Within HSE, the (110) surface of Ru3Ir2NiAl2 (P4/mmm) (7.7 Å film) (remark: doubtful: it includes the strain energy of another functional's geometry) is found to have a specific surface energy of 2.79 J/m².

Within r2SCAN+rVV10, a neutral hydrogen interstitial defect (H_{i}) in CdCrF6 (R-3) (32-atom supercell, referenced to the pure elements) is found to have a formation energy of -1.38 eV.

Within HSE, the (10-11) surface of CoNi (P-3m1) (8.2 Å film) (remark: doubtful: the cells may be in different spin or electronic states, so their differences needn't come from the stated change) is found to have a work function Φ of 4.11 eV.

Within HISS, nickel perrhenate (P-3m1) is found to have a harmonic mean of the directional hole effective masses of 3.193 m₀ and a largest atomic spin magnetic moment of 1.783 Bohr magnetons.

A gallium-for-silicon substitution (Ga_{Si}) (site 2 of 2) in MoSi3C4 (Pmm2) (8.33% Ga doping) was studied in BEEF-vdW, where its mean density of states in a window of roughly ±0.4 eV centred on EF equals 0.340 states/eV per atom.

Within HSE, a (1 0 0)-oriented BaMgAg surface (P4/nmm) (t_film = 4.7 Å) is found to have a work function Φ of 2.25 eV.

Within r2SCAN+SOC, an indium-for-germanium substitution (In_{Ge}) in Sc4GeN3 (P6_3/mmc) (1 in every 6 substituted) is found to have a mean density of states in a window of roughly ±0.4 eV centred on EF of 0.185 states/eV per atom.

Within PET-OMat-S (machine-learned potential), a (0 1 0)-oriented GeSi3C3Sn surface (Amm2) (t_film = 6.9 Å) is found to have a specific surface energy of 1.33 J/m².